| Crystal | Symmetry | Case | Method | Remark | Result |
|---|---|---|---|---|---|
| alpha-quartz SiO2 | - | zirconium substituting for silicon next to an oxygen monovacancy, q = +2 | r²SCAN | - | Bader charge of O (one atom 2.4 Å from the defect's centre) -1.38 e; Bader charge of O (one atom 2.7 Å from the defect's centre, the lower in value of 2 sorts there) -1.60 e; Bader charge of O (one atom 2.7 Å from the defect's centre, the higher in value of 2 sorts there) -1.40 e; Bader charge of Si (one atom 2.9 Å from the defect's centre) 3.21 e; Bader charge of O (one atom 2.9 Å from the defect's centre) -1.60 e; Bader charge of O (one atom 3.0 Å from the defect's centre) -1.40 e |
| the reaction CH3C(CH2)NCH* → CH3C(CH)NCH* + H* on Si-terminated CoSi2(111) | - | - | r2SCAN+rVV10//rev-vdW-DF2 | not checked against measurements | reaction energy (each species adsorbed separately) -0.27 eV |
| monoclinic HfO2 | - | magnesium substituting for hafnium next to hydrogen at an interstitial site, charge 0, spin 1/2, about C1 symmetry, nucleus: H with 1 O at 0.99 Å, 1 Mg at 2.09 Å and 1 Hf at 2.48 Å, part of the defect, 2.93 Å from the atom with the most spin | DD-PBE0 on HSE06 geometries | this charge is never the stable one | isotropic ¹H hyperfine coupling a -0.46 MHz; axial ¹H hyperfine coupling b (A∥ = a + 2b) 2.38 MHz; net spin on the atom (in its Voronoi cell) 0.000 electrons |
| periodic bulk crystal of LaF3 | P-3c1 | etch reaction LaF3(s) + HBr(g) → LaF2Br(g) + HF(g) | ωB97M-V//r2SCAN+rVV10 | only r2SCAN+rVV10 has a lab check's verdict | overall reaction energy per atom removed 4.64 eV |